Crystal & Symmetry & System & Method & Remark & Result \\
\hline
CoCu$_3$Al$_6$ & No. 156 & $\mathrm{Zn_{Al}}$ defect (site 6 of 6), 1 out of 18 & r2SCAN meta-GGA & - & DOS within ~0.4 eV of E$_F$ 0.195 states/eV per atom \\
Rh$_3$NiAl$_4$ & No. 123 & - & DFT-LDA & - & DOS within ~0.4 eV of E$_F$ 0.373 states/eV per atom \\
NbRh$_5$Si & No. 123 & $\mathrm{N_{i}}$[0] defect, supercell of 28 atoms & DFT (PBEsol) & - & DOS within ~0.4 eV of E$_F$ 0.703 states/eV per atom \\
Ca$_2$Ir$_2$GeSi & No. 99 & $\mathrm{V_{Ge}}$[0] defect, supercell of 24 atoms & DFT (PBEsol) & - & DOS within ~0.4 eV of E$_F$ 0.517 states/eV per atom \\
CaCuP & P63/mmc & - & r2SCAN meta-GGA & doubtful: the average over energy may be far from the value at the Fermi level itself, and can even change the other way & DOS within ~0.4 eV of E$_F$ 0.167 states/eV per atom \\
Ti2CrCo & P4/mmm & neutral Ti-on-Co antisite, 32-atom cell & BEEF-vdW & - & DOS within ~0.4 eV of E$_F$ 1.054 states/eV per atom \\
GeSiC & No. 8 & $\mathrm{V_{Si}}$[0] defect (next to 2 C), supercell of 36 atoms & DFT-LDA & - & DOS within ~0.4 eV of E$_F$ 0.185 states/eV per atom \\
La4Ni3Sb8 & Fmm2 & Pb substituting for Sb (site 3 of 3), 1 in 16 & HSEsol & - & DOS within ~0.4 eV of E$_F$ 0.374 states/eV per atom \\
VRuGa & No. 107 & - & DFT (PBEsol) & - & DOS within ~0.4 eV of E$_F$ 0.647 states/eV per atom \\
Zr$_4$AlN$_2$ & No. 63 & - & r2SCAN meta-GGA & - & DOS within ~0.4 eV of E$_F$ 0.390 states/eV per atom \\
B11 TiAg & P4/nmm & Sn substituting for Ti, 1 in 16 & r2SCAN meta-GGA & - & DOS within ~0.4 eV of E$_F$ 0.523 states/eV per atom \\
FeIr$_3$ & No. 221 & - & r2SCAN+rVV10 & - & DOS within ~0.4 eV of E$_F$ 0.861 states/eV per atom; DOS spin polarization near E$_F$ 23.75 %; max. atomic spin moment m$_s$ 3.276 μ_B \\